First-principles data

crystal; space group; case; functional; result
orthorhombic Ba2BiInSe5; No. 36; -; HSE06 hybrid DFT; total magnetic moment per atom 0.00 μB/atom
Ta2NiB2; P4/mbm; -; r2SCAN meta-GGA; formation energy -0.68 eV/atom
hexagonal ScMnSi; No. 189; -; r2SCAN meta-GGA; "maximum magnetic moment on an individual atom 3.39 μB; magnetic polarization J 0.00 T; absolute value of the spin polarization at EF 0.00 %; ferromagnetic stabilization energy relative to the lowest competing magnetic order -72 meV per magnetic atom"
orthorhombic Au2(SeO3)2(SeO4); No. 36; -; r2SCAN+rVV10; "energy of the next band above the CBM at the same k-point, relative to the CBM 0.40 eV; minimum splitting between the top two valence bands near the VBM 0.00 eV; lowest hole effective mass in any crystal direction 1.79 m0; hole effective mass in the heaviest direction 33.67 m0; magnitude of the exchange splitting of the valence band edge 0.00 eV; separation ΔE between the top valence band and the next lower band at the hole band edge 0.07 eV"
ZnGa2GeN4; Pmn21; temperature: 600, bands: hse06, carriers: holes, doping: 19; AMSET without the carriers' screening of phonons (r2SCAN's bands fitted to HSE06's, with spin-orbit coupling); "μp at 600 K from AMSET 9 cm²/(V s); AMSET hole mobility along the second-best axis at 600 K 9 cm²/(V s); fraction of hole scattering due to polar phonons in the pure crystal at 600 K 94 %; Fröhlich scattering rate for holes in the pristine material at 600 K 120.2 per ps; hole mobility at p = 10¹⁹ cm⁻³ and 600 K (AMSET) 7 cm²/(V s); AMSET electrical conductivity at 600 K for a hole concentration of 10¹⁹ cm⁻³ 11 S/cm"
cubic Ta2WOs; No. 225; -; r2SCAN meta-GGA; bulk modulus K 287 GPa
hexagonal Hf6CoBi2; No. 189; (10-10) slab, ISPIN = 1; r2SCAN meta-GGA; workfunction 4.03 eV
tetragonal PtTe; No. 131; -; r2SCAN meta-GGA; formation energy -0.31 eV/atom
orthorhombic Zn2GaO2N; No. 36; -; r2SCAN with independent particles and HSE06's gap, at 589 nm; "refractive-index anisotropy Δn at 589 nm (when below the direct energy gap) 0.028; n at 589 nm (for ħω < direct Eg) 2.13"
orthorhombic Pm6HgS4; No. 63; -; Meep, on r2SCAN; "ER of the wire-grid polarizer (WGP) at 365 nm 12.2 dB; wire grid polarizer transmission (365 nm) 60 %"
orthorhombic Y2Co2Zn; No. 71; wavelength: 555, thickness: 200; GGA-PBEsol; "b* color value (+ yellow, − blue) -1; chroma 2; solar absorptance of a flat surface 40 %; visible light transmittance of a film 200 nm thick 0.00 %; width of the photon-energy interval showing hyperbolic behaviour 0.00 eV; difference in reflectivity between polarization directions at a wavelength of 555 nm 11 points"
HfNb2Mo; Immm; -; r2SCAN+rVV10; "ωp,mid/ωp,max (principal values) 0.83; solar absorptance of a flat surface 35 %; visible light transmittance of a film 10 nm thick 20 %; localised surface plasmon Q factor (−ε1/ε2) for 633 nm light 0.05; optical reflectivity at a wavelength of 633 nm 58 %; difference in reflectivity between polarization directions at a wavelength of 633 nm 3 points"